DFT results

[rVV10] CdSn2I6 (space group #12), free-standing 2D crystal, 1 ML: calculated VBM–CBM gap = 1.8 eV
[OFR2] PtGaS (space group P21), (100) surface, 11.0 Å film (remark: doubtful: it includes the strain energy of another functional's geometry): surface energy σ = 0.6 J m⁻²